{"compound": "θ-Ni2Si", "method": "DFT-r2SCAN", "density [g/cm³]": 7.56, "energy above competing phases [meV/atom]": 50, "cohesive energy [eV/atom]": 5.14, "states at Fermi level [per eV per atom]": 0.56, "measured": "density = 7.91 g/cm³ (θ, hexagonal, high-temperature)"}
{"compound": "FeSi-type OsSi", "method": "r²SCAN+rVV10", "density [g/cm³]": 13.55, "energy above competing phases [meV/atom]": -3, "cohesive energy [eV/atom]": 7.02, "measured": "density = 13.71 g/cm³ (FeSi type)"}
{"compound": "Hf2NTi", "space_group": "Immm", "method": "DFT-r2SCAN", "density [g/cm³]": 10.74, "energy above competing phases [meV/atom]": 59, "cohesive energy [eV/atom]": 6.62, "states at Fermi level [per eV per atom]": 0.45}
{"compound": "HgSb4Te7", "space_group": "P-3m1", "method": "r²SCAN+D4", "density [g/cm³]": 6.81, "energy above competing phases [meV/atom]": 18}
{"compound": "CaCu5In", "space_group": "R-3m", "method": "DFT-r2SCAN", "density [g/cm³]": 7.25, "energy above competing phases [meV/atom]": 14, "cohesive energy [eV/atom]": 3.58, "states at Fermi level [per eV per atom]": 0.38}
{"compound": "Ca5Pd2Sb", "space_group": "I4/mcm", "method": "DFT-r2SCAN", "density [g/cm³]": 3.99, "energy above competing phases [meV/atom]": 24, "cohesive energy [eV/atom]": 3.42, "states at Fermi level [per eV per atom]": 0.46}
{"compound": "Lu6WBi2", "space_group": "P-62m", "method": "DFT-r2SCAN", "density [g/cm³]": 11.31, "energy above competing phases [meV/atom]": -15, "cohesive energy [eV/atom]": 4.70, "states at Fermi level [per eV per atom]": 0.18}
{"compound": "Ca2Cu2Ga", "space_group": "Immm", "method": "DFT-r2SCAN", "density [g/cm³]": 4.49, "energy above competing phases [meV/atom]": -7, "cohesive energy [eV/atom]": 3.26, "states at Fermi level [per eV per atom]": 0.42}
{"compound": "cubic O3Y2", "space_group": "Ia-3", "method": "r²SCAN+U", "density [g/cm³]": 5.02, "energy above competing phases [meV/atom]": -550, "measured": "density = 5.03 g/cm³ (cubic, theoretical density)"}
{"compound": "CoGeLa", "space_group": "P4/nmm", "method": "DFT-r2SCAN", "density [g/cm³]": 7.09, "energy above competing phases [meV/atom]": 35, "cohesive energy [eV/atom]": 4.78, "states at Fermi level [per eV per atom]": 0.35}
{"compound": "Sc3RhO6", "space_group": "R-3", "method": "DFT-r2SCAN", "density [g/cm³]": 4.77, "energy above competing phases [meV/atom]": 5, "cohesive energy [eV/atom]": 6.57}
{"compound": "Au11BaZn", "space_group": "C2/m", "method": "DFT-r2SCAN", "density [g/cm³]": 15.56, "energy above competing phases [meV/atom]": 13, "cohesive energy [eV/atom]": 3.40, "states at Fermi level [per eV per atom]": 0.29}
{"compound": "GaSe2Tl", "space_group": "I4/mcm", "method": "r²SCAN+rVV10", "density [g/cm³]": 6.94, "energy above competing phases [meV/atom]": -81, "cohesive energy [eV/atom]": 3.37, "measured": "density = 6.72 g/cm³ (TlSe type, high-pressure form II, directly measured density)"}
{"compound": "SbSnTe3", "space_group": "R3m", "method": "r²SCAN+rVV10", "density [g/cm³]": 6.45, "energy above competing phases [meV/atom]": 10, "cohesive energy [eV/atom]": 2.93, "states at Fermi level [per eV per atom]": 0.52}
{"compound": "Co3Fe4O24P6", "space_group": "P-1", "method": "r²SCAN+U", "density [g/cm³]": 3.93, "energy above competing phases [meV/atom]": -15}
{"compound": "As4CdMgSi2", "space_group": "I-4", "method": "DFT-r2SCAN", "density [g/cm³]": 4.32, "energy above competing phases [meV/atom]": -2, "cohesive energy [eV/atom]": 3.26}
{"compound": "Cu2Pd3", "space_group": "P4/mmm", "method": "DFT-r2SCAN", "density [g/cm³]": 10.90, "energy above competing phases [meV/atom]": 12, "cohesive energy [eV/atom]": 4.10, "states at Fermi level [per eV per atom]": 0.88}
{"compound": "L12 Pd3Sn", "method": "DFT-r2SCAN", "density [g/cm³]": 11.35, "energy above competing phases [meV/atom]": -41, "cohesive energy [eV/atom]": 4.39, "states at Fermi level [per eV per atom]": 0.21}
{"compound": "Sr2Pd7ZnP3", "space_group": "I-4m2", "method": "DFT-r2SCAN", "density [g/cm³]": 7.88, "energy above competing phases [meV/atom]": 14, "cohesive energy [eV/atom]": 4.19, "states at Fermi level [per eV per atom]": 0.39}
{"compound": "CsInI2", "space_group": "P21/m", "method": "r²SCAN+rVV10", "density [g/cm³]": 4.61, "energy above competing phases [meV/atom]": 30, "cohesive energy [eV/atom]": 2.70}
{"compound": "AgDyO2", "space_group": "R-3m", "method": "DFT-r2SCAN", "density [g/cm³]": 7.62, "energy above competing phases [meV/atom]": 1}
{"compound": "Ba4N4Ti", "space_group": "P-1", "method": "DFT-r2SCAN", "density [g/cm³]": 5.68, "energy above competing phases [meV/atom]": 44, "cohesive energy [eV/atom]": 4.58}
{"compound": "CuHf5Re4", "space_group": "P4/mmm", "method": "DFT-r2SCAN", "density [g/cm³]": 16.28, "energy above competing phases [meV/atom]": 34, "cohesive energy [eV/atom]": 6.91, "states at Fermi level [per eV per atom]": 0.68}
{"compound": "AsInTe2Zn2", "space_group": "P3m1", "method": "DFT-r2SCAN", "density [g/cm³]": 5.57, "energy above competing phases [meV/atom]": 9, "cohesive energy [eV/atom]": 2.62}
{"compound": "Al16Ba7O32Sr", "space_group": "P1", "method": "DFT-r2SCAN", "density [g/cm³]": 4.01, "energy above competing phases [meV/atom]": 7, "cohesive energy [eV/atom]": 6.26}
{"compound": "Hf3Ru4Ta", "space_group": "Im-3m", "method": "DFT-r2SCAN", "density [g/cm³]": 14.09, "energy above competing phases [meV/atom]": 24, "cohesive energy [eV/atom]": 7.26, "states at Fermi level [per eV per atom]": 0.41}
{"compound": "ordered Mg0.25Zn0.75O", "space_group": "Cm", "method": "DFT-r2SCAN", "density [g/cm³]": 4.99, "energy above competing phases [meV/atom]": 25, "cohesive energy [eV/atom]": 4.11}
{"compound": "CoMoP", "space_group": "Pnma", "method": "DFT-r2SCAN", "density [g/cm³]": 8.61, "energy above competing phases [meV/atom]": -84, "cohesive energy [eV/atom]": 5.14, "states at Fermi level [per eV per atom]": 0.36}
{"compound": "AsGa2LiSe2", "space_group": "I-4m2", "method": "r²SCAN+rVV10", "density [g/cm³]": 4.62, "energy above competing phases [meV/atom]": 18, "cohesive energy [eV/atom]": 3.52}
{"compound": "GaHgSbTe", "space_group": "Pmn2_1", "method": "r²SCAN+rVV10", "density [g/cm³]": 6.89, "energy above competing phases [meV/atom]": 13, "cohesive energy [eV/atom]": 2.44}
{"compound": "defect chalcopyrite HgGa2Se4", "space_group": "I-4", "method": "r²SCAN+rVV10", "density [g/cm³]": 6.08, "energy above competing phases [meV/atom]": -28, "cohesive energy [eV/atom]": 3.10, "measured": "density = 6.18 g/cm³ (defect chalcopyrite)"}
{"compound": "zinc-blende CdTe", "space_group": "F-43m", "method": "DFT-r2SCAN", "density [g/cm³]": 5.65, "energy above competing phases [meV/atom]": -333, "cohesive energy [eV/atom]": 2.24, "measured": "density = 5.87 g/cm³ (zincblende), cohesive energy = 97 kcal/mol"}